Calculated properties

Calculations on polar orthorhombic (Pca21) Hf₀.₅Zr₀.₅O₂ with Ti on 12.5% of the cation sites ((111) film, 0% biaxial strain, Hf₁₄Zr₁₄Ti₄O₆₄ SQS cell, homogeneous polarization switching via the tetragonal phase) with r2SCAN+rVV10 (remark: not checked against measurements; the tetragonal structure is distorted) yield a switching barrier of 51.4 meV per formula unit, an energy of the reversed state relative to the start, with the dopants left in place of 3.5 meV per formula unit, a spontaneous polarization (half the charge switched along c) of 53.4 μC/cm² and a spontaneous polarization (normal to the film) of 31.2 μC/cm². With DFT-LDA, we obtain for wurtzite ZnO with Ca on 8.33% of the cation sites ((0001) film at +2% biaxial strain, one quasi-random Zn44Ca4O48 cell, lowest unconstrained path found for polarization reversal in 48 formula units) (remark: not checked against measurements) a switching barrier of 48.1 meV per formula unit. Calculations on wurtzite ZnS doped with 41.7% Cd on the cation sites (zero stress, single Zn₂₈Cd₂₀S₄₈ SQS, lowest-energy unconstrained switching path found, 48 f.u. reversed) with DFT-LDA (remark: not checked against measurements) yield a switching barrier of 80.0 meV per formula unit. Calculations on wurtzite GaN co-doped with Mg (8.33% of cation sites) and Zr (8.33% of cation sites) ((0001) film, in-plane biaxial strain 0%, a single quasi-random Ga₄₀Mg₄Zr₄N₄₈ configuration, best (lowest) unconstrained path found for reversing P in 48 f.u.) with HSE06 on r2SCAN+rVV10 geometries (remark: not checked against measurements) yield a switching barrier of 95.1 meV per formula unit.